First-principles data

Cr3Co2Ba5O14 (space group #1) / r²SCAN / magnetization M 0.08 μ_B/atom
CrCs3F6 (space group #225) / PBE+U / magnetization M 0.30 μ_B/atom
Co9Mo (space group #187), -1.6% isotropic strain within the (0001) plane / PBEsol / magnetization M 1.30 μ_B/atom
AlNiNaF6 (space group #150) / PBE+U / magnetization M 0.22 μ_B/atom